Relaxed structures from a DFT study of Ni(CH2CHCH2)Cp adsorbed on Al/Ni-terminated NiAl(110) precovered with 3.0 (Cp) per nm²

They can include metastable forms and reference structures, such as a clean host or a free molecule. Learned potentials proposed many of the starting structures, and made any amorphous part.

A slab (Al56C33H35Ni57), relaxed in rev-vdW-DF2 with the first 56 atoms held:
181
Lattice="14.112 0 0 -4.704 11.6418 0 0 0 27.5" pbc="T T F"
Ni 0 0 6
Ni 7.056 0 6
Al 4.704 0.832 6
Al 11.76 0.832 6
Ni 2.352 1.663 6
Ni 9.408 1.663 6
Al 0 2.495 6
Al 7.056 2.495 6
Ni 4.704 3.326 6
Ni 11.76 3.326 6
Al 2.352 4.158 6
Al 9.408 4.158 6
Ni 0 4.989 6
Ni 7.056 4.989 6
Al -2.352 5.821 6
Al 4.704 5.821 6
Ni 2.352 6.652 6
Ni 9.408 6.652 6
Al 0 7.484 6
Al 7.056 7.484 6
Ni -2.352 8.316 6
Ni 4.704 8.316 6
Al 2.352 9.147 6
Al 9.408 9.147 6
Ni 0 9.979 6
Ni 7.056 9.979 6
Al -2.352 10.81 6
Al 4.704 10.81 6
Ni 3.528 0 8.037
Ni 10.584 0 8.037
Al 1.176 0.832 8.037
Al 8.232 0.832 8.037
Ni 5.88 1.663 8.037
Ni 12.936 1.663 8.037
Al 3.528 2.495 8.037
Al 10.584 2.495 8.037
Ni 1.176 3.326 8.037
Ni 8.232 3.326 8.037
Al -1.176 4.158 8.037
Al 5.88 4.158 8.037
Ni 3.528 4.989 8.037
Ni 10.584 4.989 8.037
Al 1.176 5.821 8.037
Al 8.232 5.821 8.037
Ni -1.176 6.652 8.037
Ni 5.88 6.652 8.037
Al 3.528 7.484 8.037
Al 10.584 7.484 8.037
Ni 1.176 8.316 8.037
Ni 8.232 8.316 8.037
Al -1.176 9.147 8.037
Al 5.88 9.147 8.037
Ni -3.528 9.979 8.037
Ni 3.528 9.979 8.037
Al 1.176 10.81 8.037
Al 8.232 10.81 8.037
Ni 2.36 1.651 10.02
Al 0.02 2.5 10
Al 7.064 2.48 10.022
Al 9.414 4.157 9.995
Ni 9.39 6.682 10.02
Ni 4.71 8.268 10.025
Al 2.359 9.138 9.998
Al 4.675 0.803 10.069
Al 11.742 0.836 10.071
Ni 9.411 1.645 10.112
Ni 4.713 3.336 10.083
Ni 11.777 3.341 10.052
Al 2.373 4.162 10.084
Ni -0.001 4.989 10.121
Ni 7.022 4.995 10.075
Al -2.326 5.828 10.062
Al 4.699 5.803 10.131
Ni 2.35 6.628 10.089
Al -0.01 7.46 10.062
Al 7.057 7.49 10.08
Ni -2.366 8.328 10.065
Al 9.404 9.159 10.121
Ni 0.038 9.998 10.055
Ni 7.088 9.993 10.114
Al -2.338 10.812 10.105
Al 4.707 10.812 10.055
Ni 2.339 11.611 10.062
Ni 9.411 11.62 10.073
Ni 5.884 1.636 11.899
Ni 12.997 1.728 11.905
Ni 8.295 3.303 11.908
Ni 10.556 4.962 11.917
Ni 1.225 8.357 11.92
Ni 3.464 9.945 11.932
Ni 1.148 3.315 11.959
Al 8.272 5.759 12.048
Al 10.576 7.433 12.05
Al -1.104 9.116 12.005
Al 5.817 9.171 12.018
Ni 10.501 0.04 12.071
Al 1.178 0.866 12.08
Al 3.51 2.475 12.093
Ni -1.177 6.623 12.127
Ni 5.914 6.686 12.121
Al 3.509 7.524 12.11
Ni 8.202 8.258 12.139
Ni -3.438 9.936 12.141
Al 8.194 10.917 12.148
Al 8.168 0.839 12.205
Al 10.62 2.527 12.185
Al 5.958 4.043 12.165
Al -1.186 4.128 12.222
Ni 3.468 5.007 12.181
Al 1.156 5.821 12.197
Ni -1.146 11.632 12.163
Al 1.192 10.814 12.374
C 9.157 8.137 14.047
C 10.387 8.972 14.038
C 6.165 5.915 14.13
C 3.818 6.015 14.081
C 5.058 6.821 14.059
C 8.03 9.023 14.123
C -4.139 10.348 14.105
C 5.659 4.545 14.212
C 4.2 4.633 14.172
C 8.51 10.413 14.17
C 10.273 0.327 14.271
C -0.99 6.366 14.297
H -1.656 10.359 14.327
C -0.897 11.137 14.29
H -1.567 7.277 14.449
H 6.078 11.015 14.381
C 8.861 0.479 14.496
C 10.87 1.607 14.544
H 7.144 6.196 14.518
H 9.163 7.138 14.487
H 5.075 7.824 14.486
H -2.816 8.628 14.533
H 11.942 1.796 14.584
H 3.558 3.858 14.588
H 11.536 4.81 14.589
C -1.516 5.054 14.589
C 0.422 6.306 14.595
H 2.917 6.403 14.553
H 1.061 7.188 14.645
H 7.075 8.721 14.556
H -3.525 11.128 14.554
H 3.462 11.286 14.554
C 0.475 10.815 14.684
C 3.55 0.82 14.791
H 2.586 1.329 14.758
H 6.17 3.779 14.796
H 0.849 9.793 14.766
H 8.042 11.142 14.837
C 8.61 1.819 14.856
C 9.84 2.51 14.882
H 7.631 2.25 15.049
C -0.457 4.231 15.003
C 0.731 5 15.015
H 9.958 3.567 15.111
H -0.521 3.174 15.254
H 1.712 4.631 15.303
C 5.681 0.275 15.402
C 4.703 1.286 15.441
H 3.024 9.399 15.45
H 6.656 0.323 15.877
H 4.819 2.262 15.909
H 5.412 9.751 16.249
C 3.415 8.875 16.33
C 4.759 9.047 16.773
H 1.484 8.167 17.058
C 2.564 8.171 17.227
H 5.27 8.237 17.306
H 8.16 1.067 17.634
H 2.95 7.318 17.795
Ni 3.403 9.808 18.001
H 1.108 11.553 18.348
C 8.015 0.284 18.375
C 2.093 11.323 18.747
H 5.423 11.496 19.021
C 4.363 11.267 19.105
C 2.385 10.303 19.731
C 3.781 10.314 20
H 1.648 9.663 20.209
H 4.312 9.685 20.708

A slab (Al56C33H35Ni57), relaxed in rev-vdW-DF2 with the first 56 atoms held:
181
Lattice="14.112 0 0 -4.704 11.6418 0 0 0 27.5" pbc="T T F"
Ni 0 0 6
Ni 7.056 0 6
Al 4.704 0.832 6
Al 11.76 0.832 6
Ni 2.352 1.663 6
Ni 9.408 1.663 6
Al 0 2.495 6
Al 7.056 2.495 6
Ni 4.704 3.326 6
Ni 11.76 3.326 6
Al 2.352 4.158 6
Al 9.408 4.158 6
Ni 0 4.989 6
Ni 7.056 4.989 6
Al -2.352 5.821 6
Al 4.704 5.821 6
Ni 2.352 6.652 6
Ni 9.408 6.652 6
Al 0 7.484 6
Al 7.056 7.484 6
Ni -2.352 8.316 6
Ni 4.704 8.316 6
Al 2.352 9.147 6
Al 9.408 9.147 6
Ni 0 9.979 6
Ni 7.056 9.979 6
Al -2.352 10.81 6
Al 4.704 10.81 6
Ni 3.528 0 8.037
Ni 10.584 0 8.037
Al 1.176 0.832 8.037
Al 8.232 0.832 8.037
Ni 5.88 1.663 8.037
Ni 12.936 1.663 8.037
Al 3.528 2.495 8.037
Al 10.584 2.495 8.037
Ni 1.176 3.326 8.037
Ni 8.232 3.326 8.037
Al -1.176 4.158 8.037
Al 5.88 4.158 8.037
Ni 3.528 4.989 8.037
Ni 10.584 4.989 8.037
Al 1.176 5.821 8.037
Al 8.232 5.821 8.037
Ni -1.176 6.652 8.037
Ni 5.88 6.652 8.037
Al 3.528 7.484 8.037
Al 10.584 7.484 8.037
Ni 1.176 8.316 8.037
Ni 8.232 8.316 8.037
Al -1.176 9.147 8.037
Al 5.88 9.147 8.037
Ni -3.528 9.979 8.037
Ni 3.528 9.979 8.037
Al 1.176 10.81 8.037
Al 8.232 10.81 8.037
Ni 2.357 1.653 10.017
Al 0.019 2.504 10.001
Al 7.064 2.477 10.022
Al 9.412 4.154 9.997
Ni 9.386 6.677 10.024
Ni 4.706 8.265 10.023
Al 2.364 9.139 9.993
Al 4.677 0.805 10.073
Al 11.745 0.836 10.075
Ni 9.414 1.642 10.118
Ni 4.714 3.335 10.084
Ni 11.774 3.337 10.052
Al 2.37 4.161 10.088
Ni 0 4.997 10.125
Ni 7.019 4.991 10.072
Al -2.329 5.828 10.061
Al 4.695 5.8 10.134
Ni 2.344 6.625 10.096
Al -0.008 7.464 10.057
Al 7.049 7.484 10.078
Ni -2.364 8.325 10.071
Al 9.403 9.157 10.12
Ni 0.05 10.004 10.05
Ni 7.088 9.993 10.119
Al -2.335 10.816 10.104
Al 4.709 10.811 10.053
Ni 2.342 11.611 10.061
Ni 9.412 11.623 10.072
Ni 5.887 1.634 11.905
Ni 13.005 1.732 11.912
Ni 8.29 3.296 11.912
Ni 10.555 4.964 11.92
Ni 1.232 8.366 11.908
Ni 3.466 9.946 11.929
Ni 1.14 3.314 11.968
Al 8.266 5.753 12.047
Al 10.57 7.44 12.049
Al -1.092 9.138 11.989
Al 5.814 9.165 12.014
Ni 10.505 0.026 12.073
Al 1.184 0.862 12.082
Al 3.507 2.475 12.09
Ni -1.183 6.659 12.115
Ni 5.899 6.678 12.137
Al 3.508 7.524 12.106
Ni 8.177 8.247 12.127
Ni -3.421 9.926 12.135
Al 8.204 10.913 12.144
Al 8.173 0.834 12.211
Al 10.617 2.529 12.191
Al 5.955 4.041 12.168
Al -1.194 4.139 12.204
Ni 3.461 5.006 12.186
Al 1.144 5.819 12.217
Ni -1.133 11.635 12.169
Al 1.204 10.816 12.403
C 9.117 8.093 14.022
C 10.373 8.892 14.001
C 3.804 5.991 14.096
C 5.04 6.802 14.086
C 8.019 9.014 14.105
C -4.11 10.283 14.08
C 5.647 4.526 14.222
C 4.188 4.611 14.18
C 6.149 5.898 14.151
C 8.539 10.39 14.154
C 10.313 0.232 14.256
C -0.938 6.601 14.263
H -1.525 10.181 14.328
C -0.819 11.011 14.299
H 6.079 10.907 14.422
C 8.918 0.458 14.54
C 10.977 1.493 14.464
H 12.058 1.635 14.458
H 7.131 6.177 14.533
C 0.466 6.341 14.529
H 9.101 7.096 14.467
H -1.347 7.591 14.457
H 5.054 7.81 14.504
H -2.853 8.518 14.518
H 7.057 8.74 14.543
H 3.541 3.837 14.59
H 11.394 5.279 14.6
C -1.634 5.389 14.605
H 2.897 6.364 14.564
H 1.196 7.147 14.606
H -3.477 11.022 14.571
H 3.482 11.299 14.635
C 3.522 0.688 14.737
H 2.522 1.116 14.698
C 0.571 10.808 14.707
C 10.006 2.454 14.818
H 6.161 3.753 14.794
H 1.024 9.822 14.834
H 8.104 11.113 14.849
C 8.744 1.814 14.871
H 10.19 3.506 15.022
C -0.697 4.424 15.002
C 0.592 5.014 14.979
H 7.798 2.3 15.096
H -0.914 3.405 15.311
H 1.515 4.507 15.255
C 5.679 0.332 15.395
C 4.63 1.262 15.388
H 0.235 1.342 15.506
H 4.668 2.26 15.821
H 6.644 0.483 15.872
C 0.165 1.354 16.593
H 9.401 9.137 16.571
H -2.314 9.997 16.701
H 12.095 1.041 16.989
H 2.315 1.614 17.221
C 13.105 1.197 17.363
C 1.27 1.504 17.506
C 9.849 9.441 17.522
C -2.927 9.922 17.603
Ni -4.313 11.319 17.919
H -2.366 9.825 18.538
H 7.979 9.476 18.64
C 9.058 9.639 18.687
C 13.48 1.27 18.758
C 0.764 1.527 18.843
H 12.794 1.183 19.597
H 9.506 9.525 19.68
H 1.346 1.66 19.75

A slab (Al56C33H35Ni57), relaxed in rev-vdW-DF2 with the first 56 atoms held:
181
Lattice="14.112 0 0 -4.704 11.6418 0 0 0 27.5" pbc="T T F"
Ni 0 0 6
Ni 7.056 0 6
Al 4.704 0.832 6
Al 11.76 0.832 6
Ni 2.352 1.663 6
Ni 9.408 1.663 6
Al 0 2.495 6
Al 7.056 2.495 6
Ni 4.704 3.326 6
Ni 11.76 3.326 6
Al 2.352 4.158 6
Al 9.408 4.158 6
Ni 0 4.989 6
Ni 7.056 4.989 6
Al -2.352 5.821 6
Al 4.704 5.821 6
Ni 2.352 6.652 6
Ni 9.408 6.652 6
Al 0 7.484 6
Al 7.056 7.484 6
Ni -2.352 8.316 6
Ni 4.704 8.316 6
Al 2.352 9.147 6
Al 9.408 9.147 6
Ni 0 9.979 6
Ni 7.056 9.979 6
Al -2.352 10.81 6
Al 4.704 10.81 6
Ni 3.528 0 8.037
Ni 10.584 0 8.037
Al 1.176 0.832 8.037
Al 8.232 0.832 8.037
Ni 5.88 1.663 8.037
Ni 12.936 1.663 8.037
Al 3.528 2.495 8.037
Al 10.584 2.495 8.037
Ni 1.176 3.326 8.037
Ni 8.232 3.326 8.037
Al -1.176 4.158 8.037
Al 5.88 4.158 8.037
Ni 3.528 4.989 8.037
Ni 10.584 4.989 8.037
Al 1.176 5.821 8.037
Al 8.232 5.821 8.037
Ni -1.176 6.652 8.037
Ni 5.88 6.652 8.037
Al 3.528 7.484 8.037
Al 10.584 7.484 8.037
Ni 1.176 8.316 8.037
Ni 8.232 8.316 8.037
Al -1.176 9.147 8.037
Al 5.88 9.147 8.037
Ni -3.528 9.979 8.037
Ni 3.528 9.979 8.037
Al 1.176 10.81 8.037
Al 8.232 10.81 8.037
Ni 2.36 1.652 10.017
Al 0.02 2.503 10
Al 7.064 2.479 10.021
Al 9.412 4.155 9.997
Ni 9.385 6.678 10.023
Ni 4.707 8.265 10.023
Al 2.363 9.138 9.994
Al 4.678 0.805 10.072
Al 11.746 0.837 10.072
Ni 9.414 1.643 10.117
Ni 4.713 3.336 10.085
Ni 11.774 3.339 10.052
Al 2.371 4.161 10.087
Ni -0.001 4.996 10.124
Ni 7.021 4.993 10.073
Al -2.329 5.829 10.062
Al 4.697 5.801 10.136
Ni 2.348 6.626 10.091
Al -0.009 7.465 10.057
Al 7.051 7.486 10.083
Ni -2.365 8.327 10.07
Al 9.402 9.157 10.12
Ni 0.049 10.004 10.052
Ni 7.086 9.994 10.117
Al -2.333 10.816 10.103
Al 4.708 10.811 10.051
Ni 2.34 11.611 10.062
Ni 9.414 11.623 10.072
Ni 5.888 1.638 11.903
Ni 13.005 1.733 11.909
Ni 8.29 3.3 11.911
Ni 10.553 4.964 11.919
Ni 1.231 8.363 11.911
Ni 3.465 9.946 11.927
Ni 1.142 3.316 11.965
Al 10.569 7.439 12.048
Al -1.093 9.135 11.993
Al 5.815 9.166 12.014
Ni 10.505 0.027 12.067
Al 1.186 0.865 12.079
Al 3.508 2.475 12.094
Al 8.266 5.758 12.051
Ni -1.182 6.655 12.118
Ni 5.899 6.684 12.142
Al 3.507 7.524 12.108
Ni 8.183 8.257 12.139
Ni -3.424 9.928 12.13
Al 8.203 10.915 12.142
Al 8.172 0.836 12.205
Al 10.617 2.528 12.188
Al 5.956 4.045 12.169
Al -1.193 4.138 12.203
Ni 3.463 5.004 12.187
Al 1.148 5.823 12.204
Ni -1.132 11.635 12.169
Al 1.204 10.817 12.402
C 9.13 8.128 14.043
C 10.382 8.93 14.015
C 3.8 5.983 14.101
C 5.031 6.803 14.091
C 8.03 9.043 14.122
C -4.107 10.319 14.077
C 10.308 0.23 14.245
C 5.654 4.532 14.224
C 4.195 4.606 14.183
C 6.146 5.907 14.154
C 8.543 10.422 14.158
C -0.957 6.555 14.281
H -1.542 10.238 14.338
C -0.82 11.053 14.291
H 6.081 10.906 14.4
C 8.911 0.442 14.523
C 10.963 1.493 14.464
H 12.043 1.635 14.485
H 7.126 6.194 14.537
H 9.116 7.13 14.488
H -1.389 7.536 14.47
H 5.039 7.811 14.508
H -2.835 8.564 14.519
H -3.465 11.074 14.527
H 3.557 3.824 14.592
H 11.388 5.204 14.557
C -1.643 5.324 14.573
C 0.444 6.308 14.555
H 2.889 6.349 14.565
H 1.169 7.116 14.641
H 7.068 8.768 14.559
H 3.482 11.277 14.611
H 2.565 1.181 14.745
C 0.57 10.811 14.688
C 3.555 0.728 14.766
C 9.981 2.446 14.816
H 6.174 3.761 14.794
H 0.995 9.812 14.805
H 8.106 11.155 14.843
C 8.724 1.796 14.859
C -0.694 4.359 14.947
H 10.154 3.499 15.024
C 0.588 4.968 14.956
H 7.772 2.273 15.082
H -0.907 3.324 15.202
H 1.518 4.465 15.214
C 5.706 0.309 15.401
C 4.677 1.263 15.42
H 0.287 1.427 15.553
H 6.672 0.424 15.884
H 4.732 2.245 15.885
C 0.424 1.285 16.624
H -3.956 10.71 16.83
H 6.445 11.263 16.785
C 0.668 0.046 17.3
H 10.85 2.04 17.381
H 0.138 3.346 17.465
C 0.349 2.292 17.63
C 6.879 11.127 17.782
Ni 13.009 0.862 17.99
H 7.107 10.095 18.059
C 11.284 1.796 18.356
C 0.862 0.313 18.701
C 11.317 0.445 18.798
C 0.651 1.689 18.907
H 11.277 2.603 19.092
H -3.618 11.211 19.461
H 11.343 0.185 19.859
H 0.684 2.214 19.859

A slab (Al56C33H35Ni57), relaxed in rev-vdW-DF2 with the first 56 atoms held:
181
Lattice="14.112 0 0 -4.704 11.6418 0 0 0 27.5" pbc="T T F"
Ni 0 0 6
Ni 7.056 0 6
Al 4.704 0.832 6
Al 11.76 0.832 6
Ni 2.352 1.663 6
Ni 9.408 1.663 6
Al 0 2.495 6
Al 7.056 2.495 6
Ni 4.704 3.326 6
Ni 11.76 3.326 6
Al 2.352 4.158 6
Al 9.408 4.158 6
Ni 0 4.989 6
Ni 7.056 4.989 6
Al -2.352 5.821 6
Al 4.704 5.821 6
Ni 2.352 6.652 6
Ni 9.408 6.652 6
Al 0 7.484 6
Al 7.056 7.484 6
Ni -2.352 8.316 6
Ni 4.704 8.316 6
Al 2.352 9.147 6
Al 9.408 9.147 6
Ni 0 9.979 6
Ni 7.056 9.979 6
Al -2.352 10.81 6
Al 4.704 10.81 6
Ni 3.528 0 8.037
Ni 10.584 0 8.037
Al 1.176 0.832 8.037
Al 8.232 0.832 8.037
Ni 5.88 1.663 8.037
Ni 12.936 1.663 8.037
Al 3.528 2.495 8.037
Al 10.584 2.495 8.037
Ni 1.176 3.326 8.037
Ni 8.232 3.326 8.037
Al -1.176 4.158 8.037
Al 5.88 4.158 8.037
Ni 3.528 4.989 8.037
Ni 10.584 4.989 8.037
Al 1.176 5.821 8.037
Al 8.232 5.821 8.037
Ni -1.176 6.652 8.037
Ni 5.88 6.652 8.037
Al 3.528 7.484 8.037
Al 10.584 7.484 8.037
Ni 1.176 8.316 8.037
Ni 8.232 8.316 8.037
Al -1.176 9.147 8.037
Al 5.88 9.147 8.037
Ni -3.528 9.979 8.037
Ni 3.528 9.979 8.037
Al 1.176 10.81 8.037
Al 8.232 10.81 8.037
Ni 2.363 1.652 10.019
Al 0.022 2.497 10.001
Al 7.065 2.479 10.022
Al 9.413 4.154 9.995
Ni 9.389 6.68 10.02
Ni 4.709 8.268 10.025
Al 2.358 9.138 9.999
Al 4.678 0.802 10.07
Al 11.743 0.833 10.072
Ni 9.412 1.642 10.114
Ni 4.716 3.336 10.084
Ni 11.779 3.339 10.057
Al 2.376 4.162 10.082
Ni -0.003 4.985 10.116
Ni 7.021 4.993 10.075
Al -2.325 5.828 10.064
Al 4.7 5.803 10.134
Ni 2.352 6.629 10.083
Al -0.01 7.459 10.062
Al 7.055 7.487 10.08
Ni -2.362 8.328 10.066
Al 9.409 9.157 10.119
Ni 0.04 9.996 10.056
Ni 7.091 9.992 10.114
Al -2.332 10.813 10.105
Al 4.709 10.811 10.054
Ni 2.341 11.611 10.062
Ni 9.414 11.618 10.074
Ni 5.887 1.638 11.901
Ni 13.001 1.724 11.904
Ni 8.292 3.3 11.911
Ni 10.555 4.957 11.914
Ni 1.225 8.354 11.923
Ni 3.466 9.946 11.93
Ni 1.155 3.314 11.957
Al -1.098 9.111 12.012
Al 5.822 9.17 12.015
Ni 10.502 0.03 12.077
Al 1.184 0.865 12.08
Al 3.514 2.473 12.094
Al 8.271 5.757 12.052
Ni -1.172 6.616 12.129
Ni 5.906 6.692 12.131
Al 10.576 7.432 12.052
Al 3.506 7.526 12.104
Ni 8.204 8.255 12.126
Ni -3.424 9.94 12.134
Al 8.199 10.913 12.148
Al 8.169 0.836 12.207
Al 10.617 2.52 12.18
Al 5.957 4.045 12.171
Al -1.178 4.123 12.227
Ni 3.468 5.008 12.185
Al 1.159 5.822 12.18
Ni -1.132 11.628 12.168
Al 1.197 10.815 12.371
C 9.178 8.125 14.021
C 10.408 8.961 14.021
C 6.155 5.928 14.141
C 3.807 6.018 14.094
C 5.043 6.83 14.078
C 8.053 9.014 14.103
C -4.115 10.337 14.099
C 4.194 4.639 14.182
C 5.653 4.556 14.22
C 8.534 10.404 14.165
C 10.282 0.28 14.279
C -1.016 6.307 14.303
H -1.597 10.318 14.331
C -0.86 11.119 14.3
H -1.633 7.193 14.445
H 6.086 10.971 14.425
C 8.87 0.437 14.514
C 10.882 1.566 14.521
H 11.546 4.705 14.526
C -1.512 4.972 14.549
H 7.135 6.209 14.526
H 2.891 6.4 14.539
H 9.181 7.135 14.482
H 5.058 7.841 14.49
H -2.798 8.613 14.52
H 7.104 8.709 14.548
H 11.954 1.754 14.555
H 3.552 3.859 14.588
H -3.497 11.111 14.554
H 3.47 11.245 14.585
H 2.564 1.278 14.749
C 0.382 6.285 14.651
H 1 7.181 14.709
C 0.515 10.838 14.715
C 3.54 0.795 14.797
C 8.622 1.784 14.842
C 9.854 2.478 14.843
H 6.167 3.789 14.8
H 0.931 9.832 14.786
H 8.067 11.127 14.839
H 7.646 2.223 15.031
H 9.97 3.54 15.045
C -0.44 4.176 14.991
C 0.72 4.983 15.056
H -0.478 3.111 15.217
C 5.675 0.311 15.442
H 1.704 4.637 15.364
C 4.667 1.293 15.466
H 6.642 0.395 15.93
H 4.747 2.271 15.938
H 8.273 4.779 16.577
H 10.924 5.326 16.837
C 8.713 5.746 16.808
C 10.108 6.036 16.956
C 8.011 6.948 17.123
H 6.93 7.066 17.147
C 10.265 7.441 17.231
C 8.977 8.001 17.349
H -2.9 7.958 17.368
H 8.743 9.037 17.58
Ni 9.15 6.398 18.755
H 9.569 4.312 20.118
C 10.066 5.287 20.13
H 11.158 5.257 20.133
H 7.397 5.576 20.381
C 8.001 6.488 20.377
H 7.453 7.411 20.578
C 9.393 6.421 20.66
H 9.938 7.277 21.068
